Crystal, Space group, Method, Result
Sc5Si2Sb2, "Cmce, #64", r2SCAN, avg. Bader charge (Sc) 1.49 e; avg. Bader charge (Si) -2.00 e; avg. Bader charge (Sb) -1.72 e
Ba2Pd4CuSn3 intermetallic, "P-4m2, #115", r2SCAN, avg. Bader charge (Ba) 1.28 e; avg. Bader charge (Pd) -0.77 e; avg. Bader charge (Cu) -0.03 e; avg. Bader charge (Sn) 0.18 e
RuCuZnGa, F-43m, r2SCAN, avg. Bader charge (Ru) -0.69 e; avg. Bader charge (Cu) -0.01 e; avg. Bader charge (Zn) 0.33 e; avg. Bader charge (Ga) 0.37 e
AgScS2 (silver scandium sulfide), "R3m, #160", r2SCAN, avg. Bader charge (Ag) 0.45 e; avg. Bader charge (Sc) 1.86 e; avg. Bader charge (S) -1.16 e
Rb2Li2PuSe4, C2/m, r²SCAN+rVV10, avg. Bader charge (Rb) 0.80 e; avg. Bader charge (Li) 0.87 e; avg. Bader charge (Pu) 1.83 e; avg. Bader charge (Se) -1.29 e
BaBr3, P21/m, r²SCAN+rVV10, avg. Bader charge (Ba) 1.58 e; avg. Bader charge (Br) -0.53 e
Cs3Rb3SrI8 (cesium rubidium strontium iodide), "R-3m, #166", r²SCAN+rVV10, avg. Bader charge (Cs) 0.82 e; avg. Bader charge (Rb) 0.83 e; avg. Bader charge (Sr) 1.55 e; avg. Bader charge (I) -0.81 e
BiCr2TaO8, Cmmm, r²SCAN+U, avg. Bader charge (Bi) 2.60 e; avg. Bader charge (Cr) 1.95 e; avg. Bader charge (Ta) 3.06 e; avg. Bader charge (O) -1.19 e
Pd8AsP2, "Cm, #8", r2SCAN, avg. Bader charge (Pd) -0.02 e; avg. Bader charge (As) 0.05 e; avg. Bader charge (P) 0.07 e
Pd3InO6, Cmmm, r2SCAN, avg. Bader charge (Pd) 1.24 e; avg. Bader charge (In) 1.95 e; avg. Bader charge (O) -0.94 e
Nd2Re3Si5 (neodymium rhenium silicide), "P4/mnc, #128", r2SCAN, avg. Bader charge (Nd) 1.50 e; avg. Bader charge (Re) -0.76 e; avg. Bader charge (Si) -0.14 e
EuNi12B6 (europium nickel boride), "R-3m, #166", r2SCAN, avg. Bader charge (Eu) 1.47 e; avg. Bader charge (Ni) 0.02 e; avg. Bader charge (B) -0.28 e
MnNi2AgN, P4/mmm, r2SCAN, avg. Bader charge (Mn) 1.07 e; avg. Bader charge (Ni) 0.33 e; avg. Bader charge (Ag) -0.35 e; avg. Bader charge (N) -1.39 e
RbSbTeO6, "P312, #149", r2SCAN, avg. Bader charge (Rb) 0.91 e; avg. Bader charge (Sb) 3.04 e; avg. Bader charge (Te) 3.39 e; avg. Bader charge (O) -1.22 e
LaAmI4 (lanthanum americium iodide), "C2/c, #15", r²SCAN+rVV10, avg. Bader charge (La) 1.40 e; avg. Bader charge (Am) 1.41 e; avg. Bader charge (I) -0.70 e
BaTl3 intermetallic, "Cmcm, #63", r2SCAN, avg. Bader charge (Ba) 1.21 e; avg. Bader charge (Tl) -0.40 e
La4Co3C5 (lanthanum cobalt carbide), "C2/m, #12", r2SCAN, avg. Bader charge (La) 1.50 e; avg. Bader charge (Co) -0.15 e; avg. Bader charge (C) -1.11 e
La2Ag2Au intermetallic, "Amm2, #38", r2SCAN, avg. Bader charge (La) 1.45 e; avg. Bader charge (Ag) -0.85 e; avg. Bader charge (Au) -1.19 e
KSrCoH6 (potassium strontium cobalt hydride), "F-43m, #216", r2SCAN, avg. Bader charge (K) 0.78 e; avg. Bader charge (Sr) 1.57 e; avg. Bader charge (Co) 0.42 e; avg. Bader charge (H) -0.46 e
MnCm6Si2S14, P3, r2SCAN, avg. Bader charge (Mn) 1.22 e; Bader partial charge averaged over Cm sites 1.89 e; avg. Bader charge (Si) 2.72 e; avg. Bader charge (S) -1.28 e
VCoAl2, P4/mmm, r2SCAN, avg. Bader charge (V) 0.10 e; avg. Bader charge (Co) -2.47 e; avg. Bader charge (Al) 1.19 e
Sr2PtAg2 intermetallic, "Cmcm, #63", r2SCAN, avg. Bader charge (Sr) 1.36 e; avg. Bader charge (Pt) -1.40 e; avg. Bader charge (Ag) -0.66 e
HfNi2B2, I4/mmm, r2SCAN, avg. Bader charge (Hf) 1.88 e; avg. Bader charge (Ni) -0.22 e; avg. Bader charge (B) -0.72 e
CsYZnTe2Se, "Cmcm, #63", r²SCAN+rVV10, avg. Bader charge (Cs) 0.79 e; avg. Bader charge (Y) 1.90 e; avg. Bader charge (Zn) 0.62 e; avg. Bader charge (Te) -1.08 e; avg. Bader charge (Se) -1.15 e
ZrMn4B2 (zirconium manganese boride), "Cmmm, #65", r2SCAN, avg. Bader charge (Zr) 1.71 e; avg. Bader charge (Mn) 0.14 e; avg. Bader charge (B) -1.13 e
NaTl3In4I8 (sodium thallium indium iodide), "R-3m, #166", r²SCAN+rVV10, avg. Bader charge (Na) 0.88 e; avg. Bader charge (Tl) 0.57 e; avg. Bader charge (In) 0.64 e; avg. Bader charge (I) -0.64 e
LaNi2Ga4, Pnma, r2SCAN, avg. Bader charge (La) 1.48 e; avg. Bader charge (Ni) -0.65 e; avg. Bader charge (Ga) -0.04 e
Ag3ThBr2Cl6, "C2/m, #12", r²SCAN+rVV10, avg. Bader charge (Ag) 0.66 e; avg. Bader charge (Th) 2.61 e; avg. Bader charge (Br) -0.40 e; avg. Bader charge (Cl) -0.63 e
Cs2AgGdCl6 (cesium silver gadolinium chloride), "Fm-3m, #225", r²SCAN+rVV10, avg. Bader charge (Cs) 0.89 e; avg. Bader charge (Ag) 0.65 e; avg. Bader charge (Gd) 2.07 e; avg. Bader charge (Cl) -0.75 e
Hf10RuSb5, I422, r2SCAN, avg. Bader charge (Hf) 1.04 e; avg. Bader charge (Ru) -2.09 e; avg. Bader charge (Sb) -1.65 e
Y2AlSi3, Fmmm, r2SCAN, avg. Bader charge (Y) 1.58 e; avg. Bader charge (Al) 1.14 e; avg. Bader charge (Si) -1.43 e
InGa4Te7 (indium gallium telluride), "Pmn21, #31", r²SCAN+rVV10, avg. Bader charge (In) 0.64 e; avg. Bader charge (Ga) 0.67 e; avg. Bader charge (Te) -0.48 e